Computed values

At the BEEF-vdW level, CaCd3F8 (Pm-3m) shows an energy of mixing from CaF2 and CdF2 in the Fm-3m structure of 0.988 meV/atom.